Computed values

Within detailed balance with unit sticking on optB88-vdW//rev-vdW-DF2, CH3I on the Al-terminated (110) surface of D0₂₃ ZrAl3 (remark: the same calculation in rev-vdW-DF2 missed its lab check on binding energies) is found to have a desorption rate constant at 200 °C, log10(k/s⁻¹) of 9.7, a desorption rate constant at 300 °C, log10(k/s⁻¹) of 10.5 and a desorption rate constant at 400 °C, log10(k/s⁻¹) of 11.0.
Within detailed balance with unit sticking on optB88-vdW//rev-vdW-DF2, Al/Ru-terminated RuAl(110) with adsorbed AlHCl2 (remark: the same calculation in rev-vdW-DF2 missed its lab check on binding energies; some starts fell apart, so it may be short-lived) is found to have a desorption rate constant at 200 °C, log10(k/s⁻¹) of -12.8, a desorption rate constant at 300 °C, log10(k/s⁻¹) of -7.7 and a desorption rate constant at 400 °C, log10(k/s⁻¹) of -4.1.
the CH3C(CH2)OH adsorbate on Pt(111) was studied in detailed balance with unit sticking on r2SCAN+rVV10//rev-vdW-DF2 (remark: the same calculation in rev-vdW-DF2 missed its lab check on binding energies), where its desorption rate constant at 200 °C, log10(k/s⁻¹) equals -0.9, its desorption rate constant at 300 °C, log10(k/s⁻¹) equals 2.4 and its desorption rate constant at 400 °C, log10(k/s⁻¹) equals 4.6.
Ir(acac)3(ads) on Ir(100) (acac: acetylacetonate) was studied in detailed balance with unit sticking on r2SCAN+rVV10//rev-vdW-DF2 (remark: the same calculation in rev-vdW-DF2 missed its lab check on binding energies), where its desorption rate constant at 200 °C, log10(k/s⁻¹) equals -19.4, its desorption rate constant at 300 °C, log10(k/s⁻¹) equals -12.1 and its desorption rate constant at 400 °C, log10(k/s⁻¹) equals -7.0.